gas-phase ion-pair formation e⁻ + Te(NHMe)(NEtMe) → Te(NEtMe)⁻ + NHMe⁺ (rearranged) + e⁻ by PBE0-D3(BJ)//ωB97X-D3(BJ) (remark: not checked against measurements) -> thermochemical threshold energy at 0 K 6.42 eV